DFT results

a-InGaZnO<sub>4</sub> (low density, 4.75 g/cc), Ga atom (bonded to 4 O at 1.82 to 1.89 Å), quenched, defect-free, sample ID 2; r2SCAN (remark: such values missed their lab check; a learned potential made the glass); ⁷¹Ga QCC (C_Q): 16.4 MHz; asymmetry parameter η of the electric field gradient tensor: 0.74
adsorbed SiHCl<sub>3</sub> on clean CoSi<sub>2</sub>(111) with a Si–Co–Si triple layer as the outermost layer, coverage 0.91 per nm², reacted: split into SiCl2 (on Co and Si), H (on Si) and Cl (on Co and Si), 1 Si-H and 1 Si-Cl bonds opened; rev-vdW-DF2 (remark: not checked against measurements; other products may be lower); reactive adsorption energy from the gas (negative if exothermic): -1.12 eV
a free-standing (001) film of 6 cation layers cut from polar orthorhombic (Pca21) HfO2, polar axis c, 1×2 cell, with 1 × (F⁻ added on the positive face and O replaced by F on the negative face) per 52 Å² cell; r2SCAN+rVV10 (remark: not checked against measurements); energy of the uncleaved crystal above the bulk monoclinic phase (space group P21/c): 44.8 meV per cation; vacuum level offset ΔE<sub>vac</sub> (positive polar face minus negative polar face): -0.25 eV
c-Si, Hf in an interstitial position, charge +2, spin 1, about C3v symmetry, nucleus: Hf with 10 Si at 2.52 to 2.85 Å, part of the defect and with the most spin; DD-PBE0 on HSE06 geometries (remark: hardly checked against measurements for such a metal; the ground state is unsure; the orbital term is left out, and may be large; the isotropic part lacks core polarization); ¹⁷⁷Hf Fermi contact hyperfine interaction: 1.04 MHz; ¹⁷⁷Hf anisotropic hyperfine parameter b (A∥ = a + 2b): -1.98 MHz
the gas-phase ion-pair formation e⁻ + WCp(CO)2(NO) → W(CO)2(NO)⁺ + Cp⁻ + e⁻; ωB97M-V//ωB97X-D3(BJ) (remark: not checked against measurements); thermochemical onset at 0 K: 10.84 eV
clean ruthenium (0001) surface, reaction Hf(OtBu)4 → Hf(OtBu)3* + OtBu* (Hf(OtBu)4 = tetrakis(tert-butoxo)hafnium), A = 1.57 nm², P = 10 Pa; transition-state theory on rev-vdW-DF2//r2SCAN+rVV10 (remark: this method missed its lab check on sticking probabilities; a lower path may exist; crowded by its periodic images; the saddle may be that of another motion); common logarithm of the forward reaction rate coefficient (per second, from the adsorbed state) at 250 °C: 9.3
α-cristobalite SiO2(101) with 4.9 single silanols per nm², etch step (*O)3Si(OCH3) + HCl(g) → (*O)2SiCl(OCH3) + *OH (HCl breaking the Si-O back bond), 1.63 nm² cell; HSE06-D3(BJ)//r2SCAN+rVV10 (remark: not checked against measurements); pre-reaction adsorption energy (negative = favorable): -0.48 eV; E(product) − E(separated reactants): 0.83 eV; ΔE<sub>rxn</sub> (separated reactants → product, best site found): 0.06 eV
non-crystalline In–Ga–Zn oxide with [In]:[Ga]:[Zn] = 3:2:1, O atom (bonded to 2 Ga and 2 Zn; 3.89 Å from the defect) at an O vacancy holding two H (charge 0; as two H on metals; the missing O was bonded to 2 In, 1 Ga and 1 Zn; nearest metals Zn at 1.9 Å, Ga at 2.1 Å, In at 2.5 Å, In at 3.1 Å and In at 3.6 Å); r2SCAN (remark: such values missed their lab check; a learned potential made the glass); nuclear quadrupole coupling constant C_Q of ¹⁷O: -3.61 MHz; asymmetry parameter η of the electric field gradient tensor: 0.10
h-BN-like Al<sub>0.67</sub>Sc<sub>0.33</sub>N with 8.33% B substitution on the cation sublattice, layers constrained to be planar, Al<sub>28</sub>Sc<sub>16</sub>B<sub>4</sub>N<sub>48</sub> SQS supercell, one configuration, coherent with wurtzite (0001) at -1% biaxial strain; HSE06 on r2SCAN+rVV10 geometries (remark: not checked against measurements); valence band maximum relative to that of the wurtzite film, aligned at the anions: 0.52 eV; conduction band minimum relative to that of the wurtzite film, aligned at the anions: -0.37 eV
porous low-k organosilicate glass (SiCOH) with two methyl groups per three Si atoms (simulated as Si<sub>27</sub>C<sub>18</sub>O<sub>45</sub>H<sub>54</sub>), reaction Si-CH3 + HF → Si-F + CH4 of one molecule with one Si-CH3 bond, lowest located in a site search for this bond type; r2SCAN+rVV10 (remark: barely checked against measurements; the glass is a bond-switching model; probably about 0.2 eV too low, to judge by coupled cluster on molecules); saddle-point energy (isolated molecule + pristine glass taken as zero): 1.25 eV
gas-phase DEA reaction e⁻ + MoF → Mo + F⁻; PBE0-D3(BJ)//ωB97X-D3(BJ) (remark: not checked against measurements); thermochemical onset at 0 K: 1.45 eV
free-standing (210) slab of antipolar orthorhombic (Pbca) Hf<sub>0.5</sub>Zr<sub>0.5</sub>O<sub>2</sub> with 3 cation layers, indices in the a, b, c = 10.0, 5.2, 5.1 Å setting, Hf/Zr alternating plane by plane, adsorbate-free; r2SCAN+rVV10 (remark: not checked against measurements; it may have no barrier to the lower form; only metastable); cation-plane spacing d(1–2), numbered from the outermost plane, mean of top and bottom: 1.701 Å
Zr<sub>5</sub>AgSb<sub>3</sub> (P6<sub>3</sub>/mcm), r2SCAN-optimized geometry; r2SCAN + Boltzmann transport with a constant relaxation time (remark: this method missed its lab check on Hall coefficients for a constant mean free path; so anisotropic that a polycrystal's value can lie far from the mean); ordinary Hall coefficient for B ∥ a and ω<sub>cτ</sub> ≪ 1 at 295 K (R<sub>H</sub> < 0 for electrons): -2.41 ×10⁻¹⁰ m³/C; ordinary Hall coefficient R<sub>0</sub> in the low-field limit (T = 295 K, H ∥ c, negative for electrons): -26.4 ×10⁻¹⁰ m³/C; directionally averaged low-field Hall coefficient R<sub>0</sub> at T = 295 K: -10.4 ×10⁻¹⁰ m³/C
crystalline GaAs (F-43m) containing 6.25 Si_Ga impurities per hundred Ga sites (1.4×10²¹ cm⁻³), neutral dopants in a periodic supercell, undoped r2SCAN lattice parameters, without SOC; TASK on r2SCAN geometries (remark: not checked against measurements; the sampled k-points may miss some valleys); Fermi level referenced to the CBM in the charged, jellium-compensated undoped cell with as many conduction electrons: 0.802 eV
phosphosilicate glass with one P to eight Si (modelled as Si32P4O74), reaction P=O + HF → P(F)-OH of one molecule with one P=O bond, at one 1.45 Å bond picked as typical, with the attacked P bonded to O at 1.45, O at 1.55, O at 1.55 and O at 1.59 Å, and the double bond's O to 1 P; rev-vdW-DF2 on r2SCAN+rVV10 geometries (remark: not checked against measurements; the glass is a bond-switching model); pre-reaction complex (PRC) formation energy from the free gas molecule and the empty glass host: -0.65 eV
AlN(10-10) slab with a single H adsorbed on every top-layer N and a single NH<sub>2</sub> on every top-layer Al, band of the bend of NH bonded to three Al (the 3rd highest in wavenumber of 3 such; 2 modes per cell) at the reacting site after the step N-H* + HfCl4 → N-HfCl3* + HCl, 0.9 nm² surface cell; HSE06-D3(BJ) (remark: the product may have lower forms); ω<sub>harm</sub> (intensity-weighted mean): 951 cm⁻¹